First-principles data

Pt₁₂SiGe₃ in P4̄2m was studied in HSE12s, where its volume equals 14.9 Å³ per atom.
Ta₂MoIr₃ in Pmc2₁ was studied in MACE-MPA-0 (machine-learned potential), where its volume equals 15.7 Å³ per atom.
Ta2Ti2Cu3 in P3m1 was studied in HSE06 hybrid DFT, where its volume equals 14.9 Å³ per atom.
Within Stillinger-Weber (force field), Zn₅SeTe₄ in I4̄ is found to have a volume of 27.2 Å³ per atom.